Relaxed structures from a DFT study of Ga on As's site at the Ga core of the Lomer edge dislocation in GaAs (F-43m)

They can include metastable forms and reference structures, such as a clean host or a free molecule. Learned potentials proposed many of the starting structures, and made any amorphous part.

The defect in the dipole's cell (As279Ga281, charge -1, net moment 1 μB), relaxed in r2SCAN:
560
Lattice="19.9079 -20.1493 -2.0116 19.9108 20.1493 1.9971 0 0 16.0337" pbc="T T T"
Ga 19.946 -18.002 -0.008
As 22.036 -16.57 -0.009
As 18.069 -16.512 -0.008
Ga 24.426 -12.285 -0.01
Ga 20.437 -12.249 -0.008
Ga 16.543 -12.14 -0.007
Ga 12.629 -11.976 -0.005
As 26.498 -10.869 -0.011
As 18.529 -10.752 -0.007
As 22.449 -10.811 -0.01
As 10.614 -10.671 -0.004
As 14.636 -10.676 -0.006
Ga 8.631 -6.672 -0.003
Ga 12.598 -6.671 -0.005
Ga 16.495 -6.559 -0.006
Ga 20.365 -6.474 -0.009
Ga 24.372 -6.464 -0.01
Ga 28.466 -6.377 -0.011
Ga 32.583 -6.377 -0.012
As 10.614 -5.362 -0.003
As 6.727 -5.22 -0.002
As 14.502 -5.22 -0.004
As 18.355 -5.037 -0.008
As 22.314 -5.023 -0.009
As 26.354 -4.972 -0.011
As 34.694 -4.973 -0.012
As 30.524 -4.853 -0.011
Ga 9.392 -1.216 -0.005
Ga 11.839 -1.217 -0.004
Ga 5.549 -0.829 -0.012
Ga 15.68 -0.829 -0.016
Ga 1.542 -0.738 0
Ga 19.687 -0.738 -0.007
Ga 23.725 -0.696 -0.009
Ga 37.323 -0.696 -0.014
Ga 27.817 -0.62 -0.011
Ga 33.233 -0.62 -0.012
As 19.551 -19.405 1.996
Ga 18.289 -15.095 1.996
Ga 22.255 -15.142 1.991
As 20.325 -13.672 1.996
As 24.343 -13.741 1.992
As 16.474 -13.517 1.998
Ga 18.527 -9.358 1.997
Ga 22.451 -9.366 1.995
Ga 26.492 -9.387 1.994
Ga 30.524 -9.402 1.991
Ga 10.614 -9.328 2
Ga 14.625 -9.33 1.998
As 8.604 -8.015 2.001
As 12.623 -8.014 1.999
As 16.576 -7.93 1.998
As 20.469 -7.898 1.996
As 24.457 -7.922 1.995
As 28.509 -7.872 1.994
Ga 10.614 -4.027 2
Ga 6.847 -3.851 2.001
Ga 14.383 -3.852 1.999
Ga 18.156 -3.622 1.997
Ga 22.125 -3.591 1.995
Ga 26.217 -3.517 1.994
Ga 34.832 -3.518 1.992
Ga 30.525 -3.36 1.993
As 8.797 -2.505 2
As 12.432 -2.508 2
As 5.113 -2.214 2.002
As 16.116 -2.214 1.998
As 20.047 -2.146 1.997
As 24.057 -2.116 1.995
As 36.991 -2.116 1.99
As 28.221 -2.022 1.994
As 32.827 -2.022 1.992
Ga 8.279 1.915 1.999
Ga 12.951 1.913 2
Ga 4.06 2.108 2.003
Ga 17.17 2.107 1.997
Ga 21.192 2.146 1.996
Ga 25.129 2.206 1.995
Ga 35.921 2.207 1.99
Ga 28.792 2.682 1.993
Ga 32.258 2.682 1.992
Ga 10.615 2.963 2.001
As 6.247 3.423 2.001
As 14.982 3.421 2
As 19.102 3.579 1.997
As 23.07 3.637 1.996
As 26.77 3.933 1.994
As 34.28 3.934 1.991
As 30.525 4.279 1.993
Ga 8.582 7.732 2
Ga 12.649 7.732 2.001
Ga 16.713 7.863 1.999
Ga 20.703 7.9 1.997
Ga 24.596 8.009 1.995
Ga 28.51 8.173 1.994
As 10.615 9.247 2
As 14.641 9.279 1.999
As 18.69 9.337 1.998
As 22.61 9.397 1.996
As 26.502 9.472 1.995
Ga 24.645 13.59 1.995
Ga 16.769 13.685 1.999
Ga 20.775 13.675 1.997
As 18.825 15.126 1.998
As 22.784 15.112 1.996
Ga 10.616 4.694 3.911
Ga 19.951 -18.002 3.999
As 22.043 -16.567 3.998
As 18.072 -16.511 4
Ga 24.429 -12.286 3.995
Ga 20.438 -12.249 3.999
Ga 16.543 -12.14 4.002
Ga 12.629 -11.976 4.003
As 26.5 -10.871 4.002
As 18.53 -10.752 4.001
As 22.451 -10.812 3.998
As 10.614 -10.671 4.004
As 14.637 -10.677 4.002
Ga 8.631 -6.672 4.005
Ga 12.598 -6.671 4.003
Ga 16.495 -6.559 4.002
Ga 20.365 -6.474 4
Ga 24.372 -6.464 3.999
Ga 28.466 -6.377 3.998
Ga 32.583 -6.377 3.997
As 10.614 -5.362 4.003
As 6.727 -5.219 4.003
As 14.502 -5.22 4.001
As 18.355 -5.037 4.001
As 22.315 -5.023 4
As 26.354 -4.972 3.998
As 34.694 -4.973 3.997
As 30.524 -4.852 3.998
Ga 9.391 -1.216 4.005
Ga 11.838 -1.217 4.003
Ga 5.55 -0.828 4.016
Ga 15.679 -0.828 4.011
Ga 1.543 -0.737 4.006
Ga 19.687 -0.737 4
Ga 23.725 -0.696 3.999
Ga 37.324 -0.696 3.994
Ga 27.817 -0.62 3.998
Ga 33.233 -0.619 3.996
As 7.704 0.515 3.982
As 13.524 0.514 3.983
As 3.671 0.691 4.003
As 17.558 0.691 3.997
As 21.587 0.744 4
As 25.622 0.818 4
As 35.428 0.819 3.994
As 29.281 1.344 3.997
As 31.769 1.345 3.996
Ga 6.398 4.896 3.981
Ga 14.833 4.895 3.979
Ga 18.884 5.007 3.998
Ga 22.85 5.054 4
Ga 26.679 5.307 3.998
Ga 34.371 5.307 3.995
Ga 30.525 5.579 3.997
As 8.56 6.239 4.006
As 12.67 6.24 4.007
As 16.795 6.408 4.001
As 20.814 6.476 4.001
As 24.665 6.631 3.999
As 28.516 6.838 3.998
As 32.534 6.839 3.996
Ga 14.648 10.762 4.005
Ga 18.689 10.783 4.003
Ga 22.612 10.792 4
Ga 26.514 10.818 3.999
As 16.682 12.227 4.004
As 24.563 12.219 3.999
As 12.631 12.277 4.005
As 20.67 12.251 4.001
Ga 22.984 16.527 4.001
Ga 19.016 16.558 4.002
As 21.093 18.003 4.001
As 19.555 -19.403 6.005
Ga 18.291 -15.095 6.004
Ga 22.259 -15.143 6.002
As 20.328 -13.673 6.004
As 24.347 -13.739 6.001
As 16.476 -13.518 6.006
Ga 18.528 -9.358 6.005
Ga 22.452 -9.367 6.003
Ga 26.493 -9.389 6.005
Ga 10.614 -9.328 6.008
Ga 14.625 -9.33 6.006
As 8.605 -8.015 6.009
As 12.623 -8.014 6.007
As 16.576 -7.931 6.006
As 20.469 -7.899 6.004
As 24.458 -7.923 6.005
As 28.509 -7.873 6.003
Ga 10.614 -4.03 6.007
Ga 6.844 -3.859 6.009
Ga 14.385 -3.859 6.007
Ga 18.161 -3.628 6.009
Ga 22.125 -3.591 6.003
Ga 26.217 -3.517 6.002
Ga 34.832 -3.518 6.001
Ga 30.525 -3.359 6.001
As 8.793 -2.513 6.003
As 12.435 -2.514 6.003
As 5.11 -2.221 6.014
As 16.119 -2.221 6.01
As 20.046 -2.146 6.004
As 24.056 -2.115 6.004
As 36.992 -2.115 5.999
As 28.221 -2.022 6.002
As 32.828 -2.022 6
Ga 8.176 1.888 5.981
Ga 13.052 1.888 5.98
Ga 4.057 2.096 6.004
Ga 17.173 2.096 5.998
Ga 21.188 2.147 6.003
Ga 25.127 2.207 6.004
Ga 35.923 2.208 5.998
Ga 28.791 2.683 6.001
Ga 32.259 2.683 6
As 10.614 3.1 5.955
As 6.241 3.464 6
As 14.988 3.463 5.999
As 19.094 3.582 6.004
As 23.066 3.637 6.004
As 26.768 3.933 6.002
As 34.281 3.934 6
As 30.525 4.279 6.001
Ga 8.586 7.731 6.005
Ga 12.645 7.731 6.006
Ga 16.71 7.862 6.004
Ga 20.702 7.9 6.005
Ga 24.596 8.009 6.003
Ga 28.51 8.173 6.002
As 10.615 9.246 6.008
As 14.639 9.278 6.012
As 18.688 9.336 6.006
As 22.61 9.397 6.004
As 26.502 9.472 6.003
Ga 24.645 13.59 6.003
Ga 16.768 13.685 6.009
Ga 20.775 13.675 6.006
As 18.825 15.126 6.006
As 22.784 15.112 6.004
Ga 19.952 -18.003 8.009
As 22.045 -16.566 8.008
As 18.074 -16.511 8.009
Ga 24.432 -12.287 8.006
Ga 20.44 -12.25 8.008
Ga 16.544 -12.14 8.01
Ga 12.63 -11.976 8.011
As 26.51 -10.884 8.006
As 18.531 -10.753 8.009
As 22.454 -10.814 8.007
As 10.614 -10.672 8.012
As 14.637 -10.677 8.01
Ga 8.631 -6.674 8.014
Ga 12.597 -6.673 8.012
Ga 16.495 -6.562 8.011
Ga 20.366 -6.476 8.01
Ga 24.371 -6.462 8.007
Ga 28.466 -6.376 8.006
Ga 32.582 -6.377 8.005
As 10.614 -5.362 8.012
As 6.727 -5.223 8.013
As 14.502 -5.223 8.01
As 18.356 -5.04 8.011
As 22.313 -5.022 8.008
As 26.354 -4.972 8.006
As 34.695 -4.973 8.005
As 30.524 -4.852 8.005
Ga 9.396 -1.241 8.009
Ga 11.833 -1.242 8.009
Ga 5.554 -0.825 8.012
Ga 15.674 -0.824 8.008
Ga 1.545 -0.74 8.015
Ga 19.685 -0.74 8.008
Ga 23.723 -0.696 8.007
Ga 37.326 -0.696 8.003
Ga 27.816 -0.619 8.006
Ga 33.234 -0.619 8.004
As 7.749 0.528 8.008
As 13.479 0.528 8.006
As 3.678 0.695 8.014
As 17.55 0.696 8.007
As 21.582 0.746 8.008
As 25.62 0.818 8.008
As 35.43 0.819 8.002
As 29.281 1.345 8.006
As 31.769 1.345 8.005
Ga 10.615 4.626 7.986
Ga 6.403 4.902 8.006
Ga 14.827 4.901 8.004
Ga 18.88 5.006 8.008
Ga 22.848 5.053 8.008
Ga 26.678 5.307 8.006
Ga 34.372 5.307 8.004
Ga 30.525 5.579 8.005
As 8.579 6.213 8.004
As 12.651 6.213 8.004
As 16.791 6.409 8.01
As 20.811 6.476 8.009
As 24.663 6.631 8.007
As 28.515 6.838 8.006
As 32.535 6.838 8.004
Ga 10.616 10.746 8.012
Ga 14.647 10.761 8.016
Ga 18.688 10.781 8.011
Ga 22.612 10.791 8.008
Ga 26.514 10.818 8.007
As 16.682 12.226 8.014
As 20.67 12.25 8.01
As 24.563 12.218 8.007
As 12.63 12.276 8.014
Ga 22.979 16.521 8.012
Ga 19.016 16.558 8.01
As 21.094 18.004 8.008
As 19.555 -19.403 10.014
Ga 18.291 -15.095 10.013
Ga 22.258 -15.143 10.014
As 20.328 -13.673 10.013
As 24.347 -13.739 10.012
As 16.476 -13.518 10.014
Ga 18.528 -9.359 10.014
Ga 22.453 -9.368 10.011
Ga 26.493 -9.389 10.007
Ga 10.614 -9.33 10.016
Ga 14.625 -9.332 10.015
As 8.605 -8.017 10.018
As 12.623 -8.016 10.015
As 16.577 -7.932 10.014
As 20.471 -7.901 10.012
As 24.459 -7.923 10.008
As 28.509 -7.874 10.009
Ga 10.614 -4.03 10.017
Ga 6.845 -3.863 10.018
Ga 14.385 -3.863 10.015
Ga 18.157 -3.624 10.013
Ga 22.124 -3.592 10.012
Ga 26.217 -3.517 10.01
Ga 34.832 -3.518 10.008
Ga 30.525 -3.359 10.01
As 8.791 -2.512 10.017
As 12.438 -2.514 10.017
As 5.12 -2.214 10.019
As 16.109 -2.213 10.014
As 20.044 -2.145 10.013
As 24.055 -2.115 10.012
As 36.993 -2.115 10.007
As 28.221 -2.022 10.01
As 32.828 -2.022 10.009
Ga 8.181 1.902 10.017
Ga 13.048 1.901 10.016
Ga 4.056 2.096 10.02
Ga 17.174 2.096 10.014
Ga 21.187 2.146 10.013
Ga 25.126 2.207 10.012
Ga 35.924 2.208 10.007
Ga 28.791 2.683 10.01
Ga 32.259 2.683 10.009
As 10.615 3.102 10.018
As 6.241 3.466 10.018
As 14.988 3.465 10.016
As 19.093 3.583 10.014
As 23.065 3.637 10.013
As 26.768 3.933 10.011
As 34.281 3.934 10.008
As 30.525 4.279 10.009
Ga 8.601 7.71 10.017
Ga 12.63 7.71 10.017
Ga 16.707 7.861 10.015
Ga 20.7 7.899 10.013
Ga 24.595 8.008 10.012
Ga 28.51 8.172 10.01
As 10.616 9.241 10.017
As 14.628 9.264 10.016
As 18.685 9.334 10.015
As 22.608 9.396 10.012
As 26.502 9.471 10.011
Ga 24.645 13.587 10.012
Ga 16.77 13.687 10.016
Ga 20.773 13.672 10.015
As 18.827 15.127 10.014
As 22.783 15.109 10.015
Ga 19.951 -18.002 12.019
As 22.043 -16.567 12.018
As 18.072 -16.511 12.017
Ga 24.429 -12.287 12.019
Ga 20.438 -12.249 12.017
Ga 16.543 -12.14 12.019
Ga 12.629 -11.976 12.02
As 26.5 -10.871 12.01
As 18.53 -10.753 12.018
As 22.451 -10.813 12.016
As 10.614 -10.672 12.021
As 14.637 -10.677 12.019
Ga 8.631 -6.674 12.021
Ga 12.597 -6.673 12.019
Ga 16.495 -6.562 12.018
Ga 20.367 -6.476 12.015
Ga 24.373 -6.465 12.013
Ga 28.466 -6.377 12.014
Ga 32.583 -6.378 12.013
As 10.614 -5.363 12.021
As 6.727 -5.223 12.022
As 14.502 -5.223 12.02
As 18.356 -5.04 12.015
As 22.315 -5.024 12.015
As 26.354 -4.973 12.014
As 34.694 -4.973 12.012
As 30.524 -4.853 12.013
Ga 9.397 -1.242 12.025
Ga 11.833 -1.242 12.024
Ga 5.554 -0.825 12.025
Ga 15.674 -0.824 12.021
Ga 1.544 -0.74 12.025
Ga 19.685 -0.74 12.019
Ga 23.723 -0.696 12.016
Ga 37.326 -0.696 12.011
Ga 27.816 -0.619 12.015
Ga 33.233 -0.619 12.013
As 7.749 0.527 12.027
As 13.48 0.527 12.026
As 3.678 0.695 12.026
As 17.55 0.695 12.02
As 21.582 0.746 12.017
As 25.62 0.818 12.017
As 35.43 0.819 12.011
As 29.281 1.345 12.014
As 31.769 1.345 12.013
Ga 10.615 4.627 12.049
Ga 6.403 4.902 12.029
Ga 14.828 4.901 12.027
Ga 18.881 5.006 12.02
Ga 22.848 5.053 12.018
Ga 26.678 5.307 12.015
Ga 34.372 5.307 12.012
Ga 30.525 5.579 12.014
As 8.579 6.213 12.03
As 12.651 6.212 12.03
As 16.791 6.409 12.021
As 20.811 6.476 12.018
As 24.663 6.631 12.016
As 28.515 6.838 12.015
As 32.535 6.838 12.013
Ga 10.616 10.746 12.022
Ga 14.647 10.76 12.017
Ga 18.686 10.78 12.019
Ga 22.611 10.79 12.016
Ga 26.514 10.817 12.015
As 16.681 12.225 12.017
As 20.668 12.247 12.018
As 24.563 12.217 12.016
As 12.63 12.275 12.02
Ga 22.983 16.525 12.017
Ga 19.017 16.558 12.019
As 21.096 18.005 12.017
As 19.55 -19.405 14.022
Ga 18.289 -15.095 14.022
Ga 22.255 -15.142 14.024
As 20.325 -13.673 14.021
As 24.344 -13.741 14.022
As 16.474 -13.518 14.023
Ga 18.527 -9.358 14.022
Ga 22.451 -9.366 14.019
Ga 26.492 -9.387 14.018
Ga 30.524 -9.402 14.02
Ga 10.614 -9.328 14.025
Ga 14.625 -9.33 14.023
As 8.605 -8.015 14.026
As 12.623 -8.014 14.024
As 16.576 -7.931 14.024
As 20.469 -7.898 14.021
As 24.457 -7.922 14.018
As 28.509 -7.872 14.018
Ga 10.614 -4.03 14.026
Ga 6.844 -3.859 14.026
Ga 14.385 -3.859 14.024
Ga 18.162 -3.629 14.018
Ga 22.126 -3.592 14.02
Ga 26.218 -3.518 14.018
Ga 34.832 -3.518 14.017
Ga 30.525 -3.36 14.018
As 8.793 -2.513 14.03
As 12.435 -2.514 14.03
As 5.109 -2.222 14.023
As 16.119 -2.221 14.018
As 20.047 -2.146 14.022
As 24.057 -2.116 14.02
As 36.991 -2.116 14.015
As 28.221 -2.022 14.019
As 32.827 -2.022 14.017
Ga 4.056 2.096 14.035
Ga 17.174 2.096 14.029
Ga 21.188 2.146 14.022
Ga 25.127 2.207 14.021
Ga 35.923 2.208 14.015
Ga 28.791 2.683 14.019
Ga 32.259 2.683 14.017
As 6.24 3.464 14.035
As 14.99 3.463 14.033
As 19.095 3.582 14.024
As 23.066 3.637 14.022
As 26.768 3.933 14.019
As 34.281 3.934 14.017
As 30.525 4.279 14.018
Ga 8.586 7.731 14.028
Ga 12.645 7.73 14.029
Ga 16.71 7.861 14.027
Ga 20.702 7.899 14.022
Ga 24.595 8.008 14.02
Ga 28.51 8.173 14.019
As 10.615 9.245 14.026
As 14.639 9.277 14.021
As 18.687 9.335 14.024
As 22.609 9.396 14.021
As 26.502 9.471 14.02
Ga 24.644 13.587 14.02
Ga 16.768 13.684 14.023
Ga 20.773 13.672 14.021
As 18.825 15.126 14.022
As 22.783 15.109 14.019
Ga 8.174 1.887 14.054
Ga 13.056 1.887 14.053
As 10.614 3.098 14.079
As 3.671 0.69 16.036
As 17.558 0.691 16.03
As 21.587 0.744 16.025
As 25.622 0.818 16.025
As 35.427 0.819 16.019
As 29.281 1.344 16.023
As 31.769 1.345 16.021
Ga 18.884 5.006 16.031
Ga 22.85 5.053 16.026
Ga 26.679 5.307 16.023
Ga 34.371 5.307 16.021
Ga 30.525 5.579 16.022
As 8.56 6.239 16.027
As 12.669 6.238 16.029
As 16.794 6.407 16.031
As 20.814 6.476 16.026
As 24.665 6.631 16.024
As 28.515 6.838 16.023
As 32.534 6.839 16.021
Ga 14.648 10.762 16.028
Ga 18.689 10.782 16.027
Ga 22.612 10.791 16.025
Ga 26.514 10.818 16.024
As 16.682 12.227 16.027
As 24.563 12.219 16.025
As 12.631 12.277 16.029
As 20.67 12.25 16.026
Ga 22.978 16.521 16.022
Ga 19.015 16.557 16.027
As 21.093 18.003 16.026
As 7.703 0.513 16.051
As 13.526 0.514 16.051
Ga 10.614 4.693 16.118
Ga 6.398 4.896 16.055
Ga 14.833 4.894 16.053
